Relaxed structures from a DFT study of interstitial Li at the Lomer edge dislocation in C (Fd-3m)

They can include metastable forms and reference structures, such as a clean host or a free molecule. Learned potentials proposed many of the starting structures, and made any amorphous part.

The defect in the dipole's cell (C560Li, charge -2, net moment 1 μB), relaxed in r2SCAN:
561
Lattice="12.608 -12.6352 -1.2587 12.6073 12.6352 1.2585 0 0 10.0687" pbc="T T T"
C 12.631 -11.26 0.001
C 13.993 -10.375 0
C 11.496 -10.315 0.007
C 12.911 -7.661 0.001
C 15.44 -7.693 0.002
C 7.974 -7.575 -0.001
C 10.437 -7.629 0
C 11.683 -6.757 0
C 14.181 -6.772 0.001
C 16.733 -6.792 0.004
C 9.22 -6.744 0
C 5.482 -4.236 -0.001
C 7.958 -4.235 0
C 10.387 -4.134 0
C 12.844 -4.073 0.001
C 15.375 -4.044 0.006
C 17.963 -4.008 0.024
C 20.61 -3.93 -0.023
C 6.721 -3.436 -0.001
C 4.314 -3.308 -0.001
C 9.127 -3.306 -0.001
C 11.541 -3.191 0
C 14.032 -3.153 0.002
C 16.589 -3.106 0.007
C 19.204 -3.002 -0.018
C 22.021 -3.049 -0.018
C 5.925 -0.849 -0.001
C 7.52 -0.848 -0.001
C 1.009 -0.462 0
C 3.509 -0.543 0
C 9.94 -0.543 -0.001
C 12.447 -0.471 0
C 14.974 -0.43 -0.001
C 23.709 -0.399 0.004
C 17.573 -0.337 -0.004
C 21.158 -0.274 -0.028
C 22.086 -2.169 1.249
C 19.274 -2.075 1.239
C 20.925 -1.166 1.231
C 12.487 -12.15 1.257
C 14.074 -9.481 1.258
C 11.58 -9.427 1.258
C 12.874 -8.555 1.259
C 15.41 -8.604 1.259
C 10.406 -8.498 1.258
C 6.72 -5.907 1.258
C 9.218 -5.897 1.258
C 11.678 -5.875 1.258
C 14.176 -5.866 1.26
C 16.729 -5.869 1.267
C 19.312 -5.839 1.258
C 5.469 -5.073 1.258
C 7.971 -5.071 1.258
C 10.427 -5.004 1.258
C 12.893 -4.969 1.259
C 15.42 -4.954 1.262
C 17.994 -4.927 1.267
C 6.721 -2.627 1.258
C 4.381 -2.44 1.258
C 9.062 -2.439 1.258
C 11.454 -2.297 1.258
C 13.956 -2.256 1.259
C 16.545 -2.193 1.26
C 5.638 -1.677 1.258
C 7.806 -1.676 1.258
C 3.324 -1.433 1.258
C 10.121 -1.432 1.258
C 12.59 -1.36 1.259
C 15.118 -1.314 1.259
C 23.549 -1.289 1.257
C 17.747 -1.202 1.257
C 5.175 1.192 1.258
C 8.272 1.194 1.258
C 2.548 1.315 1.258
C 10.903 1.315 1.258
C 13.438 1.361 1.258
C 15.917 1.423 1.256
C 22.783 1.464 1.264
C 18.255 1.648 1.251
C 20.434 1.667 1.252
C 6.723 2.08 1.258
C 3.981 2.186 1.258
C 9.463 2.192 1.258
C 12.066 2.259 1.258
C 14.581 2.293 1.257
C 16.99 2.418 1.254
C 21.693 2.443 1.259
C 19.338 2.607 1.253
C 5.42 4.907 1.259
C 8.01 4.918 1.258
C 10.599 4.96 1.257
C 13.141 4.97 1.257
C 15.619 4.994 1.257
C 18.077 5.055 1.257
C 6.711 5.856 1.257
C 9.29 5.873 1.256
C 11.859 5.872 1.257
C 14.367 5.872 1.257
C 16.831 5.885 1.258
C 19.328 5.892 1.258
C 15.659 8.499 1.258
C 10.641 8.623 1.254
C 13.195 8.568 1.259
C 14.506 9.446 1.258
C 12.007 9.5 1.256
C 12.629 -11.261 2.514
C 13.992 -10.376 2.515
C 11.494 -10.317 2.51
C 12.911 -7.661 2.516
C 15.439 -7.694 2.517
C 7.974 -7.575 2.516
C 10.437 -7.629 2.515
C 11.683 -6.757 2.516
C 14.181 -6.772 2.516
C 16.732 -6.793 2.518
C 9.22 -6.744 2.516
C 5.481 -4.236 2.516
C 7.959 -4.234 2.516
C 10.39 -4.134 2.516
C 12.851 -4.072 2.516
C 15.389 -4.04 2.517
C 17.986 -3.981 2.517
C 20.624 -3.948 2.515
C 6.72 -3.436 2.516
C 4.312 -3.308 2.516
C 9.128 -3.306 2.516
C 11.545 -3.191 2.516
C 14.044 -3.151 2.517
C 16.619 -3.096 2.517
C 22.012 -3.068 2.514
C 19.301 -2.986 2.515
C 5.924 -0.849 2.516
C 7.52 -0.848 2.516
C 0.999 -0.466 2.516
C 3.505 -0.544 2.516
C 9.941 -0.543 2.516
C 12.451 -0.471 2.516
C 14.984 -0.428 2.516
C 23.686 -0.411 2.515
C 17.593 -0.325 2.516
C 21.078 -0.307 2.512
C 5.006 0.313 2.516
C 8.44 0.315 2.516
C 2.405 0.429 2.516
C 11.044 0.429 2.516
C 13.577 0.474 2.516
C 16.096 0.537 2.516
C 22.593 0.57 2.514
C 18.539 0.826 2.515
C 20.149 0.841 2.514
C 6.721 3.005 2.517
C 4.045 3.091 2.517
C 9.397 3.098 2.517
C 11.981 3.155 2.516
C 14.491 3.187 2.516
C 16.922 3.287 2.516
C 21.751 3.307 2.516
C 19.333 3.418 2.515
C 5.407 3.974 2.517
C 8.03 3.983 2.516
C 10.633 4.045 2.516
C 13.183 4.073 2.516
C 15.656 4.121 2.516
C 18.092 4.217 2.516
C 20.572 4.224 2.516
C 16.83 6.733 2.516
C 9.287 6.805 2.513
C 11.859 6.781 2.515
C 14.367 6.756 2.516
C 15.62 7.628 2.516
C 10.604 7.707 2.513
C 13.148 7.67 2.516
C 7.998 7.761 2.507
C 14.595 10.34 2.517
C 12.09 10.392 2.516
C 13.465 11.282 2.517
C 12.495 -12.148 3.772
C 14.074 -9.481 3.773
C 11.581 -9.426 3.769
C 12.875 -8.555 3.771
C 15.409 -8.605 3.774
C 10.408 -8.496 3.772
C 6.72 -5.907 3.774
C 9.218 -5.897 3.774
C 11.678 -5.876 3.774
C 14.176 -5.866 3.773
C 16.73 -5.866 3.77
C 19.314 -5.838 3.776
C 5.469 -5.073 3.775
C 7.971 -5.071 3.774
C 10.427 -5.004 3.774
C 12.894 -4.969 3.774
C 15.421 -4.954 3.773
C 17.998 -4.919 3.77
C 6.721 -2.627 3.775
C 4.38 -2.441 3.775
C 9.063 -2.439 3.775
C 11.455 -2.297 3.775
C 13.957 -2.255 3.774
C 16.549 -2.193 3.774
C 22.089 -2.169 3.778
C 19.273 -2.077 3.79
C 5.638 -1.676 3.775
C 7.806 -1.676 3.775
C 3.323 -1.433 3.774
C 10.122 -1.432 3.775
C 12.59 -1.36 3.774
C 15.119 -1.314 3.774
C 23.547 -1.291 3.774
C 17.751 -1.203 3.775
C 20.931 -1.162 3.79
C 5.175 1.191 3.775
C 8.272 1.194 3.775
C 2.547 1.315 3.774
C 10.903 1.315 3.775
C 13.438 1.361 3.775
C 15.917 1.424 3.776
C 22.778 1.46 3.768
C 18.255 1.65 3.779
C 20.433 1.669 3.777
C 6.723 2.08 3.775
C 3.981 2.186 3.775
C 9.464 2.192 3.775
C 12.066 2.259 3.775
C 14.581 2.294 3.775
C 16.99 2.419 3.777
C 21.692 2.443 3.772
C 19.337 2.609 3.777
C 5.42 4.907 3.776
C 8.011 4.918 3.775
C 10.599 4.96 3.775
C 13.141 4.97 3.775
C 15.619 4.993 3.775
C 18.078 5.055 3.774
C 6.714 5.857 3.775
C 9.289 5.874 3.775
C 11.859 5.872 3.775
C 14.367 5.872 3.775
C 16.831 5.885 3.775
C 19.328 5.892 3.774
C 15.656 8.499 3.775
C 10.638 8.616 3.774
C 13.19 8.568 3.775
C 14.501 9.445 3.775
C 11.996 9.496 3.774
C 12.638 -11.257 5.03
C 13.995 -10.375 5.032
C 11.504 -10.308 5.023
C 12.91 -7.662 5.032
C 15.439 -7.694 5.03
C 7.975 -7.574 5.033
C 10.438 -7.629 5.032
C 11.683 -6.757 5.032
C 14.18 -6.773 5.032
C 16.732 -6.793 5.03
C 9.221 -6.743 5.033
C 5.482 -4.236 5.033
C 7.959 -4.235 5.033
C 10.388 -4.134 5.033
C 12.846 -4.073 5.032
C 15.378 -4.044 5.029
C 17.966 -4.003 5.019
C 6.721 -3.436 5.033
C 4.314 -3.308 5.033
C 9.127 -3.306 5.033
C 11.542 -3.191 5.033
C 14.035 -3.152 5.032
C 16.596 -3.103 5.029
C 22.021 -3.051 5.046
C 5.925 -0.849 5.033
C 7.52 -0.848 5.033
C 1.007 -0.463 5.032
C 3.508 -0.544 5.033
C 9.94 -0.543 5.033
C 12.449 -0.471 5.033
C 14.977 -0.43 5.033
C 23.706 -0.401 5.029
C 17.579 -0.334 5.035
C 21.151 -0.27 5.046
C 5.007 0.313 5.033
C 8.44 0.315 5.033
C 2.408 0.43 5.032
C 11.043 0.429 5.033
C 13.576 0.473 5.032
C 16.094 0.533 5.033
C 22.618 0.591 5.014
C 18.545 0.811 5.042
C 20.17 0.843 5.041
C 6.722 3.005 5.034
C 4.045 3.09 5.033
C 9.397 3.098 5.034
C 11.981 3.155 5.034
C 14.491 3.186 5.034
C 16.923 3.287 5.035
C 21.754 3.311 5.03
C 19.334 3.42 5.034
C 5.407 3.974 5.034
C 8.031 3.982 5.034
C 10.633 4.045 5.034
C 13.183 4.072 5.034
C 15.656 4.121 5.034
C 18.092 4.218 5.034
C 20.573 4.226 5.032
C 16.83 6.734 5.033
C 9.288 6.804 5.037
C 11.859 6.781 5.034
C 14.367 6.757 5.033
C 15.619 7.628 5.033
C 10.603 7.706 5.035
C 13.147 7.67 5.033
C 7.999 7.759 5.041
C 14.594 10.339 5.033
C 12.089 10.391 5.033
C 13.464 11.282 5.032
C 20.611 -3.935 5.055
C 19.23 -3.001 5.05
C 12.507 -12.146 6.292
C 14.076 -9.48 6.292
C 11.582 -9.425 6.291
C 12.875 -8.555 6.292
C 15.411 -8.603 6.292
C 10.41 -8.494 6.292
C 6.72 -5.907 6.292
C 9.218 -5.897 6.292
C 11.677 -5.876 6.291
C 14.173 -5.868 6.29
C 16.724 -5.874 6.284
C 19.307 -5.842 6.294
C 5.469 -5.072 6.292
C 7.971 -5.071 6.292
C 10.426 -5.005 6.292
C 12.89 -4.97 6.291
C 15.414 -4.957 6.289
C 17.98 -4.939 6.286
C 6.722 -2.627 6.292
C 4.384 -2.441 6.292
C 9.061 -2.439 6.292
C 11.448 -2.297 6.292
C 13.937 -2.256 6.291
C 16.482 -2.198 6.29
C 18.986 -2.176 6.295
C 22.165 -2.128 6.298
C 5.64 -1.677 6.292
C 7.806 -1.676 6.292
C 3.329 -1.433 6.292
C 10.119 -1.433 6.292
C 12.582 -1.361 6.291
C 15.094 -1.322 6.291
C 17.681 -1.253 6.286
C 23.596 -1.288 6.291
C 21.179 -1.036 6.311
C 5.176 1.191 6.292
C 8.272 1.194 6.292
C 2.551 1.316 6.291
C 10.903 1.315 6.292
C 13.437 1.361 6.292
C 15.917 1.421 6.293
C 22.804 1.483 6.281
C 18.262 1.643 6.296
C 20.445 1.682 6.291
C 6.724 2.079 6.292
C 3.982 2.186 6.292
C 9.463 2.192 6.292
C 12.066 2.258 6.292
C 14.581 2.293 6.292
C 16.993 2.415 6.295
C 21.704 2.454 6.288
C 19.341 2.611 6.294
C 5.419 4.906 6.292
C 8.01 4.918 6.293
C 10.599 4.959 6.293
C 13.141 4.97 6.292
C 15.618 4.994 6.292
C 18.078 5.056 6.292
C 6.711 5.856 6.294
C 9.29 5.873 6.295
C 11.859 5.872 6.293
C 14.367 5.872 6.292
C 16.831 5.885 6.292
C 19.329 5.893 6.291
C 15.658 8.499 6.291
C 10.64 8.621 6.295
C 13.193 8.568 6.291
C 14.504 9.446 6.291
C 12.005 9.499 6.293
C 17.931 -4.04 7.548
C 23.741 -0.387 7.549
C 22.669 0.633 7.543
C 14.606 10.341 7.55
C 12.123 10.399 7.55
C 13.481 11.283 7.55
C 12.638 -11.257 7.553
C 13.996 -10.374 7.552
C 11.503 -10.31 7.558
C 12.91 -7.662 7.551
C 15.44 -7.692 7.551
C 7.975 -7.574 7.551
C 10.438 -7.628 7.551
C 11.683 -6.757 7.551
C 14.18 -6.772 7.551
C 16.733 -6.792 7.551
C 9.221 -6.743 7.551
C 5.483 -4.236 7.55
C 7.958 -4.235 7.551
C 10.386 -4.135 7.551
C 12.839 -4.074 7.55
C 15.361 -4.047 7.55
C 20.597 -3.927 7.556
C 6.721 -3.436 7.551
C 4.316 -3.308 7.551
C 9.126 -3.307 7.551
C 11.538 -3.192 7.551
C 14.023 -3.154 7.551
C 16.562 -3.112 7.551
C 19.103 -3.037 7.565
C 22.034 -3.035 7.555
C 5.926 -0.849 7.551
C 7.52 -0.848 7.551
C 1.019 -0.46 7.551
C 3.512 -0.543 7.551
C 9.939 -0.543 7.551
C 12.445 -0.472 7.551
C 14.966 -0.432 7.551
C 17.547 -0.345 7.553
C 21.319 -0.19 7.558
C 5.008 0.313 7.551
C 8.44 0.314 7.551
C 2.413 0.43 7.551
C 11.042 0.428 7.551
C 13.574 0.471 7.55
C 16.088 0.528 7.55
C 18.537 0.805 7.553
C 20.229 0.871 7.551
C 6.721 3.005 7.551
C 4.046 3.091 7.551
C 9.397 3.098 7.551
C 11.982 3.154 7.551
C 14.492 3.186 7.551
C 16.923 3.287 7.551
C 21.757 3.313 7.55
C 19.335 3.422 7.55
C 5.406 3.974 7.551
C 8.03 3.982 7.551
C 10.633 4.044 7.551
C 13.183 4.072 7.551
C 15.656 4.121 7.55
C 18.092 4.218 7.55
C 20.575 4.227 7.55
C 16.83 6.734 7.55
C 9.286 6.807 7.555
C 11.859 6.782 7.551
C 14.368 6.757 7.55
C 15.62 7.628 7.55
C 10.605 7.709 7.553
C 13.149 7.671 7.55
C 7.993 7.765 7.562
Li 19.691 -1.054 7.661
C 12.497 -12.147 8.812
C 14.075 -9.48 8.811
C 11.581 -9.426 8.814
C 12.875 -8.555 8.812
C 15.411 -8.602 8.811
C 10.408 -8.495 8.812
C 6.72 -5.907 8.809
C 9.217 -5.897 8.81
C 11.677 -5.876 8.81
C 14.173 -5.867 8.812
C 16.726 -5.871 8.817
C 19.307 -5.842 8.809
C 5.469 -5.073 8.809
C 7.971 -5.071 8.809
C 10.425 -5.005 8.81
C 12.89 -4.969 8.81
C 15.414 -4.956 8.813
C 17.983 -4.935 8.817
C 6.722 -2.627 8.809
C 4.385 -2.441 8.809
C 9.06 -2.439 8.809
C 11.446 -2.297 8.81
C 13.929 -2.255 8.81
C 16.467 -2.197 8.814
C 18.909 -2.208 8.824
C 22.179 -2.116 8.803
C 5.64 -1.677 8.809
C 7.805 -1.676 8.809
C 3.331 -1.433 8.81
C 10.118 -1.433 8.809
C 12.579 -1.363 8.81
C 15.082 -1.322 8.811
C 17.669 -1.272 8.82
C 23.603 -1.293 8.81
C 21.218 -1.019 8.788
C 5.176 1.192 8.81
C 8.272 1.194 8.809
C 2.551 1.316 8.81
C 10.903 1.315 8.809
C 13.438 1.36 8.809
C 15.918 1.42 8.809
C 22.801 1.481 8.818
C 18.262 1.644 8.806
C 20.445 1.683 8.81
C 6.723 2.08 8.81
C 3.983 2.187 8.81
C 9.464 2.192 8.809
C 12.066 2.258 8.809
C 14.581 2.292 8.809
C 16.993 2.415 8.807
C 21.704 2.453 8.812
C 19.341 2.611 8.807
C 5.419 4.906 8.81
C 8.009 4.918 8.81
C 10.599 4.959 8.809
C 13.141 4.97 8.809
C 15.618 4.994 8.809
C 18.078 5.056 8.809
C 6.709 5.855 8.811
C 9.29 5.873 8.81
C 11.859 5.873 8.809
C 14.367 5.873 8.809
C 16.831 5.885 8.809
C 19.329 5.893 8.809
C 15.66 8.499 8.809
C 10.644 8.626 8.809
C 13.198 8.569 8.809
C 14.509 9.446 8.809
C 12.016 9.503 8.809
C 5.007 0.313 10.068
C 8.44 0.315 10.068
C 2.409 0.43 10.069
C 11.043 0.429 10.068
C 13.575 0.472 10.069
C 16.094 0.53 10.068
C 22.623 0.597 10.093
C 18.545 0.808 10.056
C 20.172 0.839 10.057
C 6.721 3.005 10.068
C 4.046 3.091 10.069
C 9.397 3.098 10.068
C 11.982 3.154 10.068
C 14.491 3.186 10.067
C 16.923 3.287 10.066
C 21.755 3.311 10.07
C 19.334 3.42 10.066
C 5.406 3.974 10.069
C 8.03 3.983 10.068
C 10.633 4.044 10.068
C 13.183 4.072 10.067
C 15.656 4.121 10.066
C 18.092 4.218 10.067
C 20.574 4.226 10.068
C 16.83 6.734 10.068
C 9.287 6.807 10.066
C 11.86 6.783 10.067
C 14.368 6.757 10.068
C 15.62 7.628 10.068
C 10.605 7.71 10.066
C 13.149 7.671 10.068
C 7.994 7.766 10.062
C 14.608 10.341 10.068
C 12.131 10.401 10.068
C 13.485 11.283 10.068
